r2SCAN+rVV10 on rescaled PBEsol geometries gives the close-packed B-type step (triangular microfacet) on the (111) surface of NiSi2 (fluorite structure, unreconstructed, terrace ending in a whole Si-Ni-Si layer, one layer high, from the vicinal (221) surface with terraces 11.0 Å wide, third lowest-energy edge termination in PBEsol at midway chemical potentials, whose least coordinated atom is Si with 4 neighbours, with 1 more Si atom per period than the crystal and its terraces would have) (remark: this method missed its lab check) an E_step per period (μ halfway between the pure-element limits) of 1008 meV, an E_step per unit length (μ midway between the pure-element limits) of 265.3 meV/Å, a ledge energy per edge period in equilibrium with a pure nickel reservoir of 1280 meV and a ledge energy per edge period in equilibrium with a pure silicon reservoir of 737 meV.

RPBE on rescaled PBEsol geometries predicts that the A-type step on the (111) surface of CoSi2 (fluorite structure, unreconstructed, terrace ending in a whole Si-Co-Si layer, one layer high, from the vicinal (113) surface with terraces 5.4 Å wide, second lowest-energy edge termination in PBEsol at midway chemical potentials, whose least coordinated atom is Si with 5 neighbours, stoichiometric) (remark: the same calculation in r2SCAN+rVV10 missed its lab check) has a step formation energy E_step per unit cell along the step of 1001 meV and a step energy per unit length of 263.0 meV/Å.

DFT (PBEsol) gives the alternating A- and B-type close-packed steps on the (0001) surface of Ru in P63/mmc (unreconstructed, one layer high, from the vicinal (01-16) surface with terraces 7.0 Å wide, mean of two alternating steps) (remark: the same calculation in r2SCAN+rVV10 missed its lab check) a step formation energy E_step per unit cell along the step of 622 meV and a step energy per unit length of 231.6 meV/Å.

DFT (PBEsol) predicts that the A-type step on the (111) surface of Rh in Fm-3m (unreconstructed, one layer high, from the vicinal (112) surface with terraces 6.2 Å wide) (remark: the same calculation in r2SCAN+rVV10 missed its lab check) has a step formation energy E_step per unit cell along the step of 574 meV and a step energy per unit length of 215.1 meV/Å.

RPBE on rescaled PBEsol geometries predicts that the triangular-microfaceted close-packed step (B step) between N-terminated (111) terraces of TiN in Fm-3m (unreconstructed, one layer high, from the vicinal (332) surface with terraces 13.8 Å wide, lowest-energy edge termination in PBEsol at midway chemical potentials, whose least coordinated atom is N with 3 neighbours, with 0.67 fewer N atoms per period than the crystal and its terraces would have) (remark: the same calculation in r2SCAN+rVV10 missed its lab check; a single point with large forces left, so relaxing it would change the energy; the unreconstructed terrace may be unstable against steps) has an E_step per period (μ halfway between the pure-element limits) of -571 meV, an E_step per unit length (μ midway between the pure-element limits) of -188.7 meV/Å, a ledge energy per edge period in equilibrium with a pure titanium reservoir of -1594 meV and a ledge energy per edge period in equilibrium with a pure nitrogen reservoir of 452 meV.

LDA on rescaled PBEsol geometries gives the [1-100]-oriented open step edge on the (0001) face of Co in P63/mmc (unreconstructed, one layer high, from the vicinal (11-28) surface with terraces 4.9 Å wide, mean of two alternating steps) (remark: the same calculation in r2SCAN+rVV10 missed its lab check) a step formation energy E_step per unit cell along the step of 976 meV and a step energy per unit length of 231.9 meV/Å.

RPBE on rescaled PBEsol geometries gives the close-packed B-type step (triangular microfacet) on the (111) surface of Cu in Fm-3m (unreconstructed, one layer high, from the vicinal (553) surface with terraces 9.5 Å wide) (remark: the same calculation in r2SCAN+rVV10 missed its lab check) a step formation energy E_step per unit cell along the step of 223 meV and a step energy per unit length of 85.6 meV/Å.

LDA on rescaled PBEsol geometries gives the [3-31] step on the (110) surface of WSi2 (C11b structure, unreconstructed, one layer high, from the vicinal (2 1 -3) surface with terraces 3.4 Å wide) (remark: the same calculation in r2SCAN+rVV10 missed its lab check) a step formation energy E_step per unit cell along the step of 1385 meV and a step energy per unit length of 177.3 meV/Å.

r2SCAN+rVV10 on rescaled PBEsol geometries gives the [1-10] step on the (110) surface of Mo in Im-3m (unreconstructed, one layer high, from the vicinal (3 3 -2) surface with terraces 4.7 Å wide) (remark: this method missed its lab check) a step formation energy E_step per unit cell along the step of 798 meV and a step energy per unit length of 179.2 meV/Å.

DFT (PBEsol) predicts that the [3-31] step on the (110) surface of MoSi2 (C11b structure, unreconstructed, one layer high, from the vicinal (3 2 -3) surface with terraces 5.6 Å wide) (remark: the same calculation in r2SCAN+rVV10 missed its lab check) has a step formation energy E_step per unit cell along the step of 1219 meV and a step energy per unit length of 155.9 meV/Å.

RPBE on rescaled PBEsol geometries gives the A step (close-packed, with a square microfacet) on the (111) surface of Al in Fm-3m (unreconstructed, one layer high, from the vicinal (112) surface with terraces 6.6 Å wide) (remark: the same calculation in r2SCAN+rVV10 missed its lab check; not converged with the slab's thickness or the k-mesh) a step formation energy E_step per unit cell along the step of 221 meV and a step energy per unit length of 76.9 meV/Å.

RPBE on rescaled PBEsol geometries gives a step running parallel to [010] on Al-terminated (100) terraces of NiAl in Pm-3m (unreconstructed, one layer high, from the vicinal (401) surface with terraces 11.4 Å wide, second lowest-energy edge termination in PBEsol at midway chemical potentials, whose least coordinated atom is Al with 6 neighbours, with 0.5 more Al atoms per period than the crystal and its terraces would have) (remark: the same calculation in r2SCAN+rVV10 missed its lab check; may include a rearrangement that the flat terrace's cell can't make; the unreconstructed terrace may be unstable against steps) an E_step per period (μ halfway between the pure-element limits) of 434 meV, an E_step per unit length (μ midway between the pure-element limits) of 148.7 meV/Å, a ledge energy per edge period in equilibrium with a pure nickel reservoir of 756 meV and a ledge energy per edge period in equilibrium with a pure aluminum reservoir of 111 meV.